Simulation summary

- uranyl selenite (001) (P2$_1$/m, #11), terminated by Se over 2 O: r2SCAN+rVV10 outer atoms move out from slab middle (Se) -0.03 Å
- CeMnGe (P4/nmm), (001) surface, ending in Ce over Ge: r²SCAN outer atoms move out from slab middle (Ce) -0.11 Å
- PdAsSe (210) (P2$_1$3, #198), terminated by As over As and 2 Pd: r²SCAN outer atoms move out from slab middle (As) -0.30 Å
- Ti3O2 (R-3c), (0001) surface, ending in O over 3 Ti: r²SCAN outer atoms move out from slab middle (O) -0.22 Å
- TcPuB$_4$ (010) (Pbam, #55), terminated by 2 B over Pu: r²SCAN outer atoms move out from slab middle (B) -0.15 Å
- SnBa$_3$P$_3$ (001) (P2$_1$/c, #14), terminated by Ba over Ba and Sn: r2SCAN+rVV10 outer atoms move out from slab middle (Ba) -0.11 Å
- ZnHf$_2$ (103) (I4/mmm, #139), terminated by ZnHf2 over ZnHf2: r²SCAN outer atoms move out from slab middle (Hf) -0.06 Å, outer atoms move out from slab middle (Zn) 0.01 Å
- GaCoV$_6$ (110) (Pm$\bar{3}$, #200), terminated by a half layer of V over 2 V and CoGa: r²SCAN outer atoms move out from slab middle (V) -0.30 Å
- B2 HgLa (100), terminated by a half layer of Hg over La: r²SCAN outer atoms move out from slab middle (Hg) -0.16 Å
- calcium peroxide (110) (C2/c, #15), terminated by CaO over 2 O: r²SCAN outer atoms move out from slab middle (O) 0.03 Å, outer atoms move out from slab middle (Ca) -0.07 Å
- AuRh$_4$Mg$_5$ (101) (P4/mmm, #123), terminated by a half layer of MgAu over MgRh: r²SCAN outer atoms move out from slab middle (Mg) -0.31 Å, outer atoms move out from slab middle (Au) 0.12 Å
- SnBa$_3$O (121) (Imma, #74), terminated by 2 Ba over Ba$_2$Sn$_2$O$_2$: r2SCAN+rVV10 outer atoms move out from slab middle (Ba) -0.38 Å